At the rev-vdW-DF2 level, the reaction MoCl5* + Si* -> MoCl4* + SiCl* on silicon-terminated Mo3Si(110) precovered with 8.9 Si/nm² (1.35 nm² cell) shows a Mo-Cl bond length in the transition state (breaking bond) of 3.19 angstrom, a chlorine-silicon distance in the activated complex (bond being formed) of 2.25 angstrom, an imaginary frequency of the transition state (magnitude, rigid slab) of 28 1/cm, a net charge on the adsorbate at the saddle point (Bader partitioning) of -0.73 e and a ZPE correction to the forward barrier of -0.02 eV.